Simulation summary

crystal; space group; system; method; remark; E_vac − EF [eV]
Ni2Cu3; I4/mmm; (110) face, slab thickness = 3.5 Å; GGA-PBE; -; 4.7
ordered Ta0.5Nb0.5P; Imm2; (100) face, slab thickness = 5.0 Å; r²SCAN; -; 4.6
Ta3Ge5Si; C2; (001) surface, 6.7 Å film; r²SCAN; -; 4.3
MnFeNi; P3m1; (11-20) face, slab thickness = 6.1 Å; GGA-PBE; doubtful; 4.5